DFT results

r2SCAN predicts that Ga4Sr (I4/mmm) has a G-modulus of 30 GPa and an elastic modulus (E) of 77 GPa. r2SCAN gives NiZr2N2 (I4/mmm) a G-modulus of 139 GPa and an elastic modulus (E) of 349 GPa. r2SCAN predicts that Ga3Ir2La3 (Cmcm) has a G-modulus of 17 GPa and an elastic modulus (E) of 48 GPa. r2SCAN+rVV10 predicts that BiAg3Te4 (P-1) has a G-modulus of 17 GPa and an elastic modulus (E) of 46 GPa. r2SCAN predicts that Bi3Sc4Se (Cmmm) has a G-modulus of 41 GPa and an elastic modulus (E) of 101 GPa. r2SCAN predicts that Al2C (P6_3/mmc) has a G-modulus of 102 GPa and an elastic modulus (E) of 243 GPa. r2SCAN+rVV10 gives PdSnSe2 (Pmn21) a G-modulus of 32 GPa and an elastic modulus (E) of 84 GPa. r2SCAN gives SnMnPd2 (Fm-3m) a G-modulus of 36 GPa and an elastic modulus (E) of 99 GPa. r2SCAN+U gives TiFeBiSrO6 (P2_1) a G-modulus of 66 GPa and an elastic modulus (E) of 168 GPa. r2SCAN predicts that Zn7Ni5La (Imm2) has a G-modulus of 44 GPa and an elastic modulus (E) of 119 GPa. r2SCAN gives Ir2HfLu (P4/mmm) a G-modulus of 68 GPa and an elastic modulus (E) of 181 GPa. r2SCAN+rVV10 predicts that AlFe3Zr2 (P6_3/mmc) has a G-modulus of 83 GPa and an elastic modulus (E) of 207 GPa. r2SCAN gives Sc2NH (P3m1) a G-modulus of 84 GPa and an elastic modulus (E) of 206 GPa. r2SCAN predicts that Al3ZnCu6 (P2_1/m) has a G-modulus of 60 GPa and an elastic modulus (E) of 157 GPa. r2SCAN predicts that AlTa4Ge (I422) has a G-modulus of 117 GPa and an elastic modulus (E) of 294 GPa. r2SCAN predicts that InZn4Sm5 (P4/mmm) has a G-modulus of 31 GPa and an elastic modulus (E) of 80 GPa. r2SCAN+rVV10 predicts that Mg8Cu16AgGe7Te32 (I-42m) has a G-modulus of 17 GPa and an elastic modulus (E) of 46 GPa. r2SCAN+rVV10 gives YBiMgSe4 (P2/m) a G-modulus of 30 GPa and an elastic modulus (E) of 75 GPa. r2SCAN+rVV10 predicts that Sn2TiSe4 (Pbam) has a G-modulus of 11 GPa and an elastic modulus (E) of 29 GPa. r2SCAN+rVV10 gives brannerite-type V2MnO6 a G-modulus of 55 GPa and an elastic modulus (E) of 140 GPa. r2SCAN predicts that Ga3Fe2Mn (P4/mmm) has a G-modulus of 67 GPa and an elastic modulus (E) of 170 GPa. r2SCAN+U predicts that In2Co3O8 (C2/m) has a G-modulus of 76 GPa and an elastic modulus (E) of 201 GPa. r2SCAN+rVV10 predicts that SnGaLiSe4 (I-4) has a G-modulus of 16 GPa and an elastic modulus (E) of 40 GPa. r2SCAN+rVV10 predicts that AuGeI5 (C2/c) has a G-modulus of 4 GPa and an elastic modulus (E) of 11 GPa. r2SCAN predicts that Pa2AuAl3 (P63/mmc) has a G-modulus of 77 GPa and an elastic modulus (E) of 188 GPa. r2SCAN gives Ni7Mn (P4/mmm) a G-modulus of 102 GPa and an elastic modulus (E) of 261 GPa. r2SCAN gives Ag16Cu8NiO32P7 (P1) a G-modulus of 20 GPa and an elastic modulus (E) of 56 GPa. r2SCAN+rVV10 gives Zr3TeCl7 (P3m1) a G-modulus of 9 GPa and an elastic modulus (E) of 23 GPa. r2SCAN gives BaMg9Rh2 (I41/amd) a G-modulus of 25 GPa and an elastic modulus (E) of 63 GPa. r2SCAN+rVV10 predicts that CaSr2F6 (Immm) has a G-modulus of 38 GPa and an elastic modulus (E) of 98 GPa. r2SCAN gives Ca4CeN4 (C2/m) a G-modulus of 46 GPa and an elastic modulus (E) of 117 GPa. r2SCAN predicts that Pt2La5O12 (C2/m) has a G-modulus of 53 GPa and an elastic modulus (E) of 140 GPa.